Computed values

At the B3LYP-D4/C-PCM with no outer waters level, the aqueous [VOCl(H2O)4]⁺ ion (spin doublet, distorted octahedral coordination) shows a d(V–Cl) of 2.321 Å, a length of the terminal V–oxo bond of 1.579 Å, a d_min(V–OH2) of 2.058 Å and a length of the longest vanadium–water bond of 2.301 Å.
At the B3LYP-D4/C-PCM with no outer waters level, the neutral complex [VOCl(OH)(H2O)2] in water (distorted trigonal bipyramidal, doublet) shows a d(V–Cl) of 2.334 Å, a length of the terminal V–oxo bond of 1.595 Å, a V–OH bond length of 1.863 Å, a d_min(V–OH2) of 2.075 Å and a length of the longest vanadium–water bond of 2.085 Å.